Relaxed structures from a DFT study of an O vacancy near the interface of orthorhombic HfO2(100) on amorphous SiO2

They can include metastable forms and reference structures, such as a clean host or a free molecule. Learned potentials proposed many of the starting structures, and made any amorphous part.

A periodic cell (Hf50O173Si37, charge +1, net moment 1 μB), relaxed in HSE06:
260
Lattice="11.2608 0 0 0.0512 11.2991 0 0 0 25.829" pbc="T T T"
O 8.595 5.879 0.005
O 2.947 5.956 0.046
O 6.568 1.375 0.079
O 9.143 2.315 0.13
O 4.928 7.634 0.146
O 9.656 7.964 0.134
O 7.227 8.806 0.189
O 11.236 10.143 0.177
O 5.25 4.276 0.268
O 0.421 6.857 0.307
O 2.477 10.914 0.357
O 8.609 11.235 0.437
Hf 3.524 9.203 0.937
Hf 2.326 1.8 0.981
Hf 9.211 4.181 1.019
Hf 1.198 5.074 0.995
Hf 6.636 10.659 1.147
Hf 10.367 0.649 1.341
Hf 4.613 5.86 1.275
Hf 5.76 2.799 1.379
Hf 11.19 8.518 1.373
Hf 8.139 7.419 1.47
O 4.145 1.686 1.859
O 10.952 3.836 1.887
O 6.476 6.371 1.913
O 1.853 8.579 1.913
O 7.538 3.41 2.246
O 5.087 10.066 2.258
O 0.83 1.059 2.418
O 1.993 3.305 2.507
O 2.977 5.55 2.485
O 8.868 5.57 2.576
O 4.14 7.792 2.564
O 7.476 9.309 2.616
O 6.454 0.952 2.663
O 9.755 7.943 2.715
O 10.538 10.322 2.669
O 9.645 1.756 2.915
O 5.159 4.21 2.919
O 0.634 6.33 2.894
O 2.901 10.837 3.126
Hf 4.519 0.506 3.612
Hf 0.226 2.834 3.62
Hf 7.025 5.239 3.623
Hf 2.399 7.34 3.595
Hf 5.668 8.532 3.834
Hf 7.865 1.874 3.962
Hf 3.363 4.083 3.983
Hf 9.043 9.533 4.006
Hf 1.123 10.829 3.974
Hf 10.229 6.286 4.056
O 3.517 2.024 4.502
O 10.306 4.24 4.514
O 5.724 6.546 4.505
O 1.16 8.767 4.454
O 8.146 11.222 4.551
O 5.12 10.291 4.944
O 0.434 1.271 4.986
O 7.231 3.604 4.964
O 2.728 5.826 5.038
O 1.628 3.536 5.213
O 8.417 5.798 5.231
O 9.584 7.994 5.188
O 3.909 8.11 5.157
O 6.122 1.337 5.269
O 10.636 10.302 5.313
O 7.195 8.895 5.41
O 9.118 2.071 5.693
O 4.622 4.289 5.691
O 0.207 6.509 5.72
O 2.406 11.06 5.695
Hf 4.516 6.357 6.241
Hf 6.814 10.925 6.232
Hf 2.274 1.795 6.26
Hf 9.042 4.071 6.278
Hf 0.078 8.585 6.317
Hf 10.264 0.649 6.602
Hf 5.783 2.909 6.618
Hf 8.077 7.391 6.626
Hf 3.621 9.665 6.563
Hf 1.335 5.111 6.655
O 6.364 6.253 7.093
O 1.929 8.533 7.104
O 4.083 1.756 7.17
O 10.867 3.99 7.168
O 8.611 10.809 7.166
O 0.785 1.152 7.555
O 3.111 5.663 7.65
O 5.384 10.216 7.561
O 7.562 3.45 7.658
O 9.851 7.933 7.674
O 8.711 5.683 7.828
O 4.249 7.965 7.797
O 10.969 10.186 7.821
O 6.475 1.173 7.91
O 1.96 3.381 7.911
O 0.748 6.26 8.333
O 7.459 8.566 8.255
O 3.053 10.794 8.333
O 9.7 1.77 8.385
O 5.206 3.956 8.395
Hf 4.704 0.654 8.914
Hf 0.161 2.877 8.924
Hf 6.889 5.2 8.888
Hf 2.49 7.407 8.858
Hf 9.174 9.71 8.871
Hf 1.209 10.786 9.135
Hf 10.156 6.393 9.188
Hf 7.868 1.922 9.323
Hf 3.391 4.019 9.338
Hf 5.656 8.673 9.258
O 1.186 8.733 9.628
O 5.654 6.587 9.659
O 10.259 4.331 9.818
O 8.22 11.229 9.931
O 3.501 1.953 9.964
O 0.617 1.226 10.07
O 2.704 5.818 10.225
O 9.533 8.144 10.22
O 5.137 10.439 10.179
O 10.647 10.349 10.342
O 7.256 3.703 10.364
O 8.357 5.949 10.378
O 3.852 8.175 10.486
O 6.133 1.454 10.572
O 1.584 3.532 10.599
O 6.96 8.919 10.907
O 4.62 4.298 11.024
O 11.243 6.545 11.002
O 9.081 2.198 11.123
O 2.233 10.812 11.089
Hf 4.418 6.389 11.412
Hf 0.1 8.639 11.419
Hf 2.143 1.549 11.488
Hf 8.983 4.257 11.478
Hf 6.68 10.924 11.624
Hf 9.917 0.407 11.667
Hf 1.209 5.253 11.84
Hf 8.181 7.534 11.824
Hf 5.864 3.04 12.083
O 6.334 6.343 12.128
O 1.795 8.203 12.262
Hf 3.305 9.471 12.303
O 10.795 3.974 12.495
O 0.264 1.476 12.576
O 8.4 11.037 12.554
O 2.992 5.786 12.802
O 3.438 0.981 12.926
O 9.854 8.146 12.86
O 10.926 10.279 12.918
O 8.735 5.783 12.963
O 5.145 10.351 13.026
O 6.053 1.255 13.078
O 4.578 7.723 13.126
O 1.879 3.259 13.236
O 7.427 3.792 13.184
Si 0.266 2.858 13.393
Si 6.059 7.207 13.541
O 7.241 8.253 13.505
O 4.51 3.391 13.551
Si 4.76 0.502 13.743
O 0.794 5.821 13.757
Si 10.297 9.233 14.007
Si 7.774 5.133 14.123
O 2.699 9.831 14.166
Si 2.272 6.094 14.3
Si 3.143 3.477 14.365
O 6.441 5.991 14.584
O 10.991 2.653 14.848
O 0.314 8.682 14.806
O 2.881 4.856 15.148
O 9.167 9.538 15.12
O 2.543 7.408 15.169
Si 1.879 8.89 15.174
O 4.735 0.655 15.368
O 2.832 2.317 15.45
O 8.646 4.947 15.462
O 0.36 0.262 15.963
Si 11.012 1.733 16.176
Si 4.064 1.789 16.352
O 9.497 7.289 16.435
O 5.006 3.112 16.534
O 9.457 1.544 16.559
Si 9.192 8.874 16.615
Si 9.362 5.709 16.715
O 1.8 9.495 16.692
O 10.751 4.948 17.047
Si 0.56 10.432 17.141
O 0.538 2.586 17.297
O 7.437 3.01 17.313
O 7.776 9.053 17.425
O 10.424 9.617 17.38
Si 8.645 2.104 17.832
Si 5.985 3.523 17.753
O 3.635 1.341 17.857
Si 11.024 3.748 18.114
O 8.576 5.502 18.094
O 6.046 5.091 18.173
O 0.861 11.276 18.494
O 8.05 0.855 18.645
O 9.677 3.023 18.686
Si 7.075 8.818 18.891
O 5.505 2.679 19.043
Si 7.301 5.719 19.024
O 5.458 8.985 19.134
Si 4.195 1.788 19.334
O 0.634 4.251 19.349
O 7.299 7.29 19.329
O 1.249 6.817 19.665
O 7.78 9.858 19.909
Si 8.413 0.015 19.968
O 0.56 9.303 20.023
Si 0.323 10.88 19.965
O 4.636 0.479 20.145
O 10.037 11.179 20.116
O 3.244 2.603 20.386
O 7.442 4.918 20.422
Si 1.129 5.366 20.37
O 3.076 8.62 20.355
Si 1.537 8.157 20.526
Si 4.678 8.7 20.544
O 2.599 5.034 20.928
O 1.003 0.387 21.144
O 7.927 0.868 21.225
O 5.066 4.229 21.253
O 5.213 7.344 21.254
Si 3.531 3.837 21.431
Si 4.653 0.091 21.718
Si 6.578 4.487 21.716
O 0.135 5.489 21.653
O 5.024 9.821 21.666
O 1.057 7.899 22.058
O 3.25 0.351 22.426
O 7.209 3.158 22.386
Si 7.222 1.547 22.468
Si 1.677 0.589 22.578
O 5.728 0.951 22.562
O 6.505 5.688 22.805
Si 0.418 6.601 22.801
Si 5.482 6.942 22.794
O 3.311 3.632 23.034
O 1.383 2.052 23.212
O 4.083 6.645 23.527
O 6.186 8.148 23.64
O 10.35 6.808 23.698
O 1.188 10.805 23.676
O 8.094 1.127 23.781
O 1.595 6.16 23.802
Si 2.487 2.818 24.161
Si 2.836 6.899 24.533
O 3.328 1.765 25.03
O 2.675 8.424 25.049
Si 5.893 8.62 25.128
Si 10.168 6.473 25.287
Si 1.135 10.984 25.258
Si 8.091 1.249 25.362
O 1.844 3.541 25.55
O 5.239 10.084 25.486
O 10.697 4.873 25.552
O 0.516 1.171 25.727

A periodic cell (Hf100O347Si74, charge +2), relaxed in HSE06:
521
Lattice="11.312 11.2991 0 -11.2096 11.2991 0 0 0 25.829" pbc="T T T"
O -1.593 8.04 0.04
O -1.573 19.214 0.01
O -0.074 21.503 0.038
O 2.919 5.979 0.133
O 0.002 10.218 0.12
O 6.761 12.427 0.146
O -4.613 12.648 0.096
O -2.033 13.595 0.146
O 2.978 17.341 0.104
O 4.972 7.646 0.227
O -6.339 7.693 0.183
O -4.036 8.839 0.176
O 7.26 8.869 0.271
O 9.326 13.234 0.296
O -6.004 15.547 0.305
O 0.448 18.106 0.296
O 0.357 6.827 0.352
O -8.835 10.905 0.364
O 2.499 10.97 0.364
O 5.021 15.55 0.38
O -2.617 11.227 0.475
Hf -2.175 4.157 0.936
Hf 1.101 5 0.969
Hf -7.766 9.252 1.007
Hf -8.894 13.136 0.951
Hf 2.472 13.134 0.953
Hf 1.273 16.351 0.993
Hf 3.559 9.3 1.054
Hf -1.984 15.448 1.052
Hf -4.597 10.66 1.165
Hf 6.786 10.718 1.243
Hf 0.011 19.864 1.197
Hf 4.646 5.879 1.283
Hf -0.054 8.591 1.292
Hf -0.778 12.002 1.324
Hf 5.944 14.142 1.317
Hf 4.675 17.221 1.308
Hf -3.073 7.442 1.372
Hf 10.436 11.905 1.427
Hf -5.455 14.068 1.393
Hf -3.031 18.679 1.396
O 8.733 10.727 1.746
O -0.397 3.746 1.849
O -7.067 12.939 1.839
O 4.285 12.988 1.8
O 1.823 8.567 1.932
O -0.245 15.103 1.893
O -4.669 17.561 1.915
O 1.895 19.756 1.87
O -4.732 6.41 1.97
O -3.639 14.67 2.25
O -6.102 10.044 2.295
O 0.897 1.099 2.445
O 1.99 3.398 2.439
O 5.287 10.086 2.383
O 0.945 12.362 2.413
O 7.686 14.67 2.401
O 2.077 14.626 2.49
O 3.109 16.843 2.527
O -2.432 5.61 2.556
O 3.158 5.587 2.608
O -7.134 7.827 2.619
O -1.469 7.918 2.643
O 4.132 7.892 2.617
O -0.678 10.323 2.625
O -2.371 16.901 2.616
O -1.364 19.217 2.553
O -3.761 9.144 2.686
O -4.748 12.237 2.674
O 6.506 12.341 2.711
O -0.244 21.493 2.676
O 0.703 6.186 2.92
O -1.529 13.041 2.927
O 0.734 17.512 2.938
O 7.463 8.665 2.978
O 2.987 10.768 3.036
O -5.989 15.376 2.987
O 5.309 15.465 2.966
O -1.517 1.649 3.095
O -8.296 10.726 3.063
Hf 0.238 2.839 3.604
Hf -4.219 5.129 3.645
Hf 2.418 7.323 3.608
Hf -6.68 11.808 3.608
Hf 4.637 11.842 3.603
Hf 0.319 14.146 3.632
Hf -4.21 16.437 3.633
Hf 2.425 18.616 3.602
Hf 9.211 9.67 3.711
Hf -5.649 8.58 3.882
Hf 5.623 8.586 3.947
Hf 3.379 4.092 4.01
Hf -0.985 6.247 4.024
Hf -2.121 9.562 3.959
Hf 1.207 10.823 3.954
Hf -10.046 10.851 3.991
Hf -3.309 13.147 3.969
Hf 7.955 13.122 4.008
Hf 3.46 15.375 3.98
Hf -0.966 17.612 4.035
O -0.971 4.222 4.512
O 5.788 6.534 4.476
O -5.397 6.59 4.495
O 1.175 8.762 4.455
O 8.059 11.079 4.524
O -3.106 11.187 4.521
O -7.717 13.303 4.471
O 3.571 13.312 4.48
O -0.892 15.551 4.511
O 1.294 20.069 4.5
O 0.497 1.299 5.022
O -6.156 10.303 4.96
O 5.035 10.341 5.007
O 0.522 12.568 4.972
O -3.945 14.873 4.98
O 7.308 14.871 5.027
O 2.736 5.827 5.091
O -1.674 7.993 5.122
O 2.806 17.121 5.052
O -1.69 19.391 5.051
O 1.652 3.554 5.208
O -2.831 5.801 5.196
O -7.298 8.09 5.2
O 3.896 8.081 5.212
O 1.711 14.841 5.207
O -2.792 17.12 5.204
O -0.589 10.311 5.288
O -5.065 12.62 5.272
O 6.201 12.61 5.3
O -0.548 21.649 5.257
O -4.089 8.879 5.428
O 0.203 6.501 5.714
O 6.907 8.812 5.664
O -8.783 11.077 5.702
O 2.416 11.052 5.668
O 9.165 13.332 5.746
O -2.064 13.364 5.686
O -6.558 15.58 5.696
O 4.723 15.59 5.681
O 0.234 17.836 5.715
Hf -4.432 10.903 6.238
Hf -2.201 4.067 6.29
Hf 4.542 6.353 6.262
Hf 0.094 8.581 6.301
Hf 6.819 10.872 6.269
Hf -8.927 13.112 6.267
Hf 2.343 13.095 6.258
Hf -2.149 15.389 6.27
Hf 4.601 17.642 6.25
Hf 0.109 19.915 6.269
Hf -3.176 7.392 6.603
Hf -7.639 9.655 6.593
Hf 3.634 9.67 6.594
Hf -0.916 11.95 6.595
Hf 10.357 11.941 6.613
Hf -5.403 14.191 6.638
Hf 5.867 14.186 6.639
Hf 1.396 16.425 6.644
Hf -3.146 18.715 6.592
Hf 1.359 5.117 6.663
O -4.871 6.246 7.098
O 1.927 8.536 7.115
O -2.628 10.808 7.145
O -4.828 17.52 7.098
O 1.964 19.84 7.111
O -0.372 3.973 7.164
O 8.631 10.8 7.162
O -7.104 13.053 7.17
O 4.148 13.054 7.171
O -0.325 15.289 7.153
O 0.858 12.452 7.548
O 0.825 1.141 7.581
O -1.403 7.933 7.643
O -5.861 10.208 7.569
O 5.384 10.224 7.63
O 3.181 16.963 7.64
O -1.357 19.239 7.624
O 3.143 5.659 7.671
O -3.621 14.741 7.661
O 7.642 14.741 7.686
O -2.525 5.676 7.811
O -7.005 7.955 7.813
O 4.261 7.966 7.818
O -0.278 10.186 7.808
O -2.481 16.978 7.814
O -0.221 21.485 7.804
O 1.978 3.387 7.911
O -4.716 12.463 7.913
O 6.537 12.473 7.935
O 2.024 14.691 7.898
O -3.785 8.564 8.248
O 0.765 6.262 8.33
O 7.49 8.543 8.315
O 3.053 10.807 8.33
O 0.811 17.552 8.326
O -1.529 1.757 8.407
O -8.188 10.782 8.351
O -1.487 13.063 8.378
O -5.981 15.242 8.404
O 5.276 15.261 8.392
Hf 0.181 2.875 8.934
Hf -4.347 5.196 8.893
Hf 2.507 7.409 8.869
Hf -2.075 9.711 8.859
Hf 9.184 9.708 8.867
Hf 4.773 11.948 8.934
Hf -6.491 11.954 8.921
Hf 0.227 14.184 8.917
Hf -4.3 16.504 8.888
Hf 2.543 18.708 8.852
Hf -10.039 10.789 9.14
Hf 1.213 10.788 9.133
Hf -1.089 6.396 9.179
Hf -1.049 17.698 9.166
Hf 3.412 4.024 9.344
Hf -5.588 8.672 9.259
Hf 5.674 8.678 9.278
Hf -3.32 13.226 9.32
Hf 7.944 13.216 9.332
Hf 3.457 15.318 9.331
O 1.202 8.737 9.63
O 1.254 20.038 9.631
O -5.581 6.587 9.658
O 5.665 6.583 9.664
O -0.982 4.335 9.816
O -0.944 15.634 9.802
O -3.026 11.23 9.918
O 8.229 11.221 9.932
O -7.696 13.253 9.962
O 3.564 13.259 9.963
O 0.625 1.225 10.09
O 0.678 12.53 10.065
O 2.715 5.821 10.233
O -1.71 8.144 10.203
O -6.11 10.438 10.186
O 5.133 10.442 10.219
O 2.774 17.117 10.215
O -1.654 19.441 10.21
O -0.603 10.349 10.332
O -0.547 21.647 10.337
O -2.884 5.951 10.367
O -3.94 15.006 10.368
O 7.325 15.003 10.372
O -2.837 17.254 10.373
O -7.391 8.173 10.485
O 3.864 8.175 10.498
O 1.601 3.533 10.604
O -5.06 12.756 10.57
O 6.203 12.755 10.584
O 1.645 14.836 10.585
O -4.281 8.924 10.901
O 6.968 8.926 10.934
O -0.003 6.549 11
O -6.578 15.599 11.03
O 4.69 15.597 11.017
O 0.048 17.844 10.987
O -2.157 2.2 11.129
O -9.003 10.82 11.092
O 2.24 10.817 11.085
O -2.109 13.503 11.114
Hf 4.434 6.393 11.42
Hf 0.119 8.644 11.417
Hf 4.491 17.685 11.405
Hf 0.167 19.935 11.414
Hf -2.256 4.259 11.476
Hf -9.048 12.854 11.497
Hf 2.209 12.85 11.484
Hf -2.211 15.564 11.471
Hf -4.564 10.931 11.622
Hf 6.702 10.928 11.641
Hf -1.273 11.713 11.653
Hf 10.001 11.711 11.667
Hf 1.222 5.258 11.845
Hf -3.061 7.539 11.814
Hf 1.279 16.559 11.825
Hf -3.012 18.837 11.824
O -4.906 6.344 12.123
O 6.351 6.348 12.131
Hf -5.326 14.348 12.087
Hf 5.936 14.342 12.082
O 1.812 8.219 12.266
Hf -7.929 9.465 12.283
Hf 3.326 9.487 12.304
O 1.866 19.5 12.254
O -0.449 3.976 12.5
O -2.84 11.045 12.543
O -0.396 15.282 12.476
O 0.287 1.482 12.594
O 8.43 11.048 12.556
O 0.329 12.782 12.568
O 3.001 5.8 12.807
O 3.063 17.084 12.792
O -2.505 5.792 12.949
O -1.396 8.163 12.852
O -0.314 10.291 12.904
O -7.746 12.311 12.932
O 3.509 12.273 12.915
O -1.341 19.452 12.856
O -0.256 21.58 12.912
O -6.101 10.365 13.023
O 5.17 10.351 13.046
O -2.457 17.087 12.962
O -6.661 7.724 13.117
O 4.597 7.727 13.133
O -5.133 12.563 13.077
O 6.122 12.56 13.086
O 1.946 14.562 13.22
O -3.76 15.096 13.187
O 7.502 15.097 13.183
O 1.894 3.274 13.25
Si 0.283 2.867 13.407
Si 0.331 14.168 13.377
Si -5.182 7.21 13.534
Si 6.077 7.211 13.547
O 7.266 8.249 13.516
O -4.001 8.258 13.497
O 4.575 14.694 13.541
O -6.675 14.715 13.558
Si -6.428 11.815 13.743
Si 4.829 11.804 13.746
O 0.861 17.126 13.742
O 0.802 5.835 13.759
Si -0.955 9.257 13.995
Si -0.89 20.539 14.001
Si -3.462 5.143 14.113
O -8.539 9.837 14.142
Si -3.417 16.439 14.125
O 2.709 9.845 14.167
Si 2.279 6.113 14.304
Si 2.34 17.395 14.286
Si 3.166 3.501 14.369
Si 3.207 14.782 14.351
O -4.797 5.996 14.579
O -4.755 17.289 14.585
O 0.316 8.704 14.803
O -0.214 13.971 14.829
O 0.389 19.982 14.795
O -0.263 2.666 14.861
O -2.089 9.587 15.097
O 9.199 9.556 15.12
O 2.942 16.157 15.139
O 2.621 18.71 15.149
Si 1.958 20.191 15.148
O 2.897 4.88 15.152
O 2.543 7.428 15.174
Si 1.881 8.911 15.175
O -2.574 4.972 15.442
O -6.441 11.979 15.368
O 4.799 11.961 15.369
O 2.89 13.617 15.43
O -8.341 13.645 15.463
O -2.552 16.267 15.471
O 0.419 11.577 15.938
O -10.82 11.589 15.974
Si -0.237 1.752 16.195
Si -0.178 13.052 16.155
Si 4.125 13.105 16.336
O -1.782 7.342 16.406
Si -7.099 13.121 16.352
O -1.686 18.606 16.435
O -6.155 14.445 16.536
O 5.064 14.433 16.496
Si -2.086 8.928 16.594
O 9.524 12.846 16.591
O -1.729 12.869 16.556
Si -1.979 20.193 16.616
Si -1.879 5.759 16.69
O -9.419 9.5 16.662
O 1.793 9.518 16.693
Si -1.823 17.028 16.717
O -0.488 5.008 17.045
O -0.428 16.267 17.02
Si 0.55 10.46 17.129
Si 0.664 21.739 17.127
O 0.54 2.622 17.31
O 0.627 13.907 17.262
O -3.726 14.348 17.323
O 7.501 14.361 17.266
O -3.506 9.137 17.395
O 7.818 9.074 17.432
O -0.85 9.651 17.368
O -0.738 20.93 17.373
Si 6.044 14.867 17.705
O 3.699 12.674 17.844
Si -2.521 13.438 17.836
Si 8.694 13.458 17.829
Si -5.179 14.863 17.757
O -7.522 12.669 17.857
Si -0.229 3.802 18.111
O -2.682 5.564 18.057
Si -0.138 15.07 18.084
O 6.095 16.441 18.103
O -2.581 16.825 18.115
O -5.11 16.427 18.193
O -10.289 11.245 18.485
O 0.826 11.323 18.476
O -1.589 3.094 18.672
O -3.111 12.195 18.659
O 8.049 12.249 18.669
O -1.475 14.349 18.681
Si 7.135 8.846 18.908
Si -4.228 8.898 18.854
Si -3.975 5.795 18.952
O -5.659 14.021 19.045
O 5.571 14.039 19.006
O -5.844 9.054 19.124
Si -3.853 17.047 19.051
O -4.008 7.362 19.249
O 5.523 9.007 19.178
O 0.651 4.301 19.344
Si -6.965 13.125 19.33
Si 4.273 13.134 19.31
O 0.752 15.582 19.3
O -3.846 18.619 19.355
O 1.302 6.859 19.67
O 1.284 18.166 19.651
O -3.525 9.915 19.896
O 7.861 9.899 19.898
Si 8.498 11.375 19.945
Si 0.403 22.22 19.938
O 0.646 9.346 20.011
Si 0.337 10.909 19.959
Si -2.783 11.341 19.98
O 10.082 11.319 19.983
O -1.221 11.127 20.149
O -6.509 11.826 20.147
O 4.733 11.824 20.111
O 0.543 20.636 20.086
Si 1.212 16.7 20.332
O -3.819 5.04 20.365
Si 1.182 5.403 20.363
O 3.143 8.648 20.39
O -8.225 8.691 20.352
O -7.925 13.937 20.374
O 3.324 13.946 20.366
Si 1.601 8.194 20.535
Si -6.62 8.76 20.536
O -3.724 16.262 20.461
Si 1.557 19.496 20.535
Si 4.742 8.742 20.591
O 2.66 5.07 20.897
O 2.686 16.394 20.886
O -10.184 11.732 21.116
O 1.06 11.749 21.12
O -3.245 12.211 21.236
O 5.126 15.62 21.193
O -6.096 7.402 21.255
O 5.26 7.401 21.341
O 8.054 12.155 21.262
O -6.095 15.554 21.267
Si 3.576 3.869 21.42
Si 3.607 15.193 21.396
Si 6.632 15.895 21.648
O 0.232 16.764 21.628
O 0.217 5.511 21.667
O -6.26 9.864 21.671
O 5.087 9.895 21.682
Si -6.529 11.442 21.72
Si 4.744 11.461 21.69
Si -4.594 15.826 21.753
O 1.101 7.936 22.061
O 1.106 19.188 22.066
O 7.291 14.55 22.227
O -7.936 11.739 22.402
O 3.328 11.715 22.372
Si 7.298 12.956 22.397
O -3.966 14.489 22.422
Si -9.514 11.942 22.547
Si 1.759 11.955 22.542
O 5.805 12.361 22.51
Si -3.953 12.876 22.486
O -5.444 12.273 22.579
O -4.761 5.766 22.771
Si 0.474 6.636 22.807
Si -5.804 7.003 22.793
Si 0.494 17.866 22.788
Si 5.512 6.984 22.88
O -4.688 17.014 22.859
O 3.335 3.664 23.02
O 3.401 14.982 23
O 1.383 2.102 23.177
O 1.461 13.417 23.173
O 4.115 6.688 23.625
O -5.11 8.214 23.647
O -10.044 10.856 23.643
O 4.136 17.987 23.567
O -0.877 6.816 23.675
O 6.219 8.183 23.738
O 1.245 10.869 23.652
O -0.857 18.006 23.659
O -3.085 12.432 23.798
O 8.141 12.706 23.764
O 1.666 17.474 23.817
O 1.624 6.233 23.855
Si 2.498 2.842 24.13
Si 2.577 14.163 24.127
Si 2.857 6.944 24.631
Si 2.88 18.247 24.567
O -7.887 13.076 25.005
O 3.403 13.076 24.969
Si -5.398 8.676 25.138
O 2.709 19.776 25.071
O 2.702 8.463 25.166
Si 5.898 8.675 25.219
Si -10.147 11.041 25.221
Si 1.185 11.06 25.23
Si 7.967 13.25 25.242
Si -1.087 6.491 25.259
Si -1.033 17.698 25.25
Si -3.089 12.527 25.38
O 1.841 3.57 25.498
O -0.614 4.847 25.519
O -6.019 10.143 25.528
O 1.958 14.88 25.524
O 5.219 10.1 25.596
O 7.498 14.756 25.588
O -0.497 16.109 25.556
O 0.557 1.208 25.746
O 0.618 12.54 25.711
O -2.648 5.956 25.805
O -2.602 17.104 25.824
